| formula | symmetry | system | method | remark | result |
|---|---|---|---|---|---|
| monoclinic Au$_{4}$Pd$_{3}$Sc$_{2}$(100) | C2/m | 8.6 Å film | r2SCAN meta-GGA | - | near-Fermi-level density of states (DOS, window half-width ≈ 0.2 eV) 0.565 states/eV per atom |
| orthorhombic MoV$_{3}$(001) | Cmcm | 8.6 Å film | HSE06 hybrid DFT | - | near-Fermi-level density of states (DOS, window half-width ≈ 0.2 eV) 0.816 states/eV per atom |
| trigonal ordered CsYS$_{1.5}$Te$_{0.5}$ | P3m1 | - | r2SCAN+D3(BJ) | doubtful: it includes the strain energy of another functional's geometry | formation energy from the elements -2.08 eV per atom |
| tetragonal Tl$_{9}$GdTe$_{6}$ | I4/m | - | HSEsol | - | largest local spin magnetic moment μ$_{spin}$ 7.078 Bohr magnetons |
| monoclinic Hf$_{3}$Co$_{2}$Si$_{4}$(110) | C2/m | 3.6 Å film | DFT (PBEsol) | - | near-Fermi-level density of states (DOS, window half-width ≈ 0.2 eV) 0.888 states/eV per atom |
| tetragonal SnAu$_{2}$(100) | I4/mmm | 13.0 Å film | HSE06 hybrid DFT | - | workfunction 4.53 eV |
| orthorhombic Ag$_{6}$Au$_{2}$Sb(010) | Immm | 8.7 Å film | HISS | doubtful: it includes the strain energy of another functional's geometry | E$_{surf}$ 0.83 J/m² |
| tetragonal AlPt$_{2}$Hf$_{2}$Sb | I$\bar{4}$2d | - | HSE06 hybrid DFT | - | theoretical lowest direct band-gap energy E$_{dir}$ 1.362 eV; hole effective mass (harmonic mean over directions) 0.510 m_0 |
| 1T-SiTe$_{2}$ | - | point defect Mn$_{\mathrm{Si}}$, 1 in 9 | rMS-RPBEl | - | spin polarization near E$_{F}$ 0.07 %; largest local spin magnetic moment μ$_{spin}$ 3.142 Bohr magnetons |
| triclinic GaV$_{8}$C$_{4}$ | P$\bar{1}$ | - | r2SCAN meta-GGA | - | a-axis lattice constant 2.862 Å; unit cell dimension b 7.014 Å; lattice constant c 7.565 Å |
| monoclinic FrSeO$_{2}$F(010) | P2$_{1}$/m | 13.2 Å film | HSE06 hybrid DFT | - | electron affinity (EA) 2.21 eV |
| monoclinic Cd$_{3}$LiRbO$_{4}$ | Cm | - | DD-PBE0 | - | theoretical max. energy gap near E$_{F}$ 2.604 eV; theoretical electronic gap between occupied and empty levels 2.604 eV |
| hexagonal Ga$_{3}$Ta$_{2}$Hf$_{3}$ | P6$_{3}$/mcm | - | r2SCAN meta-GGA | - | near-Fermi-level density of states (DOS, window half-width ≈ 0.4 eV) 0.493 states/eV per atom |
| cubic Sc$_{3}$SiC | Pm$\bar{3}$m | point defect Ge$_{\mathrm{Si}}$, 1 in 7 | r2SCAN+SOC | doubtful: it includes the strain energy of another functional's geometry | substitution energy -0.36 eV |
| Cs6GaBAs4 | C2 | - | DFT (PBEsol) | doubtful | hole effective mass (harmonic mean over directions) 2.114 m_0 |
| monoclinic Al$_{2}$In$_{2}$N$_{3}$P | Pm | neutral point defect v$_{\mathrm{Al}}$ (next to 3 N and 1 P), 32-atom cell | vdW-DF | - | near-Fermi-level density of states (DOS, window half-width ≈ 0.4 eV) 0.247 states/eV per atom |
| tetragonal W$_{2}$V$_{5}$Ti | I4/mmm | point defect Zr$_{\mathrm{Ti}}$, 1 in 4 | MACE-MPA-0 (machine-learned potential) | - | substitution energy 0.81 eV |
| orthorhombic Au$_{2}$YLaGe$_{2}$ | Imm2 | - | PET-OMAD-S (machine-learned potential) | - | formation energy from the elements -0.89 eV per atom |
| TiTaW2 | P-3m1 | neutral W vacancy (next to 4 Ti and 4 W), 36-atom cell, from the pure elements | HSE06 hybrid DFT | doubtful: it includes the strain energy of another functional's geometry | formation energy 4.12 eV |
| ordered ScSbS$_{0.5}$Te$_{2.5}$ | - | 2D sheet | optB88-vdW | doubtful | electron affinity (EA) 4.42 eV |
| SnSSe | - | 2D sheet | DFT (PBEsol) | - | ionization potential (IP) 6.14 eV |
| tetragonal CoTbC | P4$_{2}$/mmc | neutral point defect v$_{\mathrm{Co}}$, 24-atom cell | DFT (PBEsol) | - | near-Fermi-level density of states (DOS, window half-width ≈ 0.4 eV) 2.730 states/eV per atom; spin polarization near E$_{F}$ -80.72 %; net magnetic moment of the simulation cell (spin only) 49.84 Bohr magnetons; largest local spin magnetic moment μ$_{spin}$ 5.940 Bohr magnetons |
| monoclinic ordered Pb$_{2}$CdS$_{1.5}$Se$_{1.5}$(010) | C2/m | 12.4 Å film | HISS+SOC | - | theoretical E$_{g}$ 1.55 eV |
| Hf4S5SeTe2 | Pm | sheet, 1 layer | SCAN+rVV10 | doubtful | electron affinity (EA) 4.90 eV |